Calculated properties

[ωB97M-V/SMD//B3LYP-D4] first intermediate in the aqueous cleavage of the Si-O bond of Si(OH)2F-OSiH3 (a cluster model of SiO2) by HF with H3O⁺, 3 further explicit waters, etchant at 1 mol/L, its parts already together, associative path; at this point: adduct: WBI of the Si–O bond to the leaving group = 0.70, partial charge on the central Si from IAO population analysis = 1.96 e, leaving-oxygen IAO charge = -1.02 e
[r2SCAN+rVV10] Si(100)-(2×1), with one H on each dimer atom, etch step (*Si)2(*SiH)SiI + HI(g) → (*Si)2SiI2 + *SiH2 (HI breaking the Si-Si dimer bond), 1.18 nm² cell (remark: its k-points omit Γ, so the gap may be too wide): calculated initial thin-slab band gap including surface states = 1.68 eV, calculated electronic band gap of the thin slab model at the end of the step, including surface states, with any evolved gas removed = 1.74 eV